* amorphous form of InGaZnO₄, In atom (bonded to 6 O; 3.71 Å from the defect) at interstitial H (charge +1; as a hydroxyl; nearest metals Ga at 2.6 Å, In at 2.6 Å, Zn at 2.6 Å, Zn at 2.9 Å and Ga at 3.2 Å): HSE06 on r²SCAN geometries (remark: such values missed their lab check, which had only other elements; a learned potential made the glass; includes a lasting rearrangement of the glass) C_Q(¹¹⁵In) 232 MHz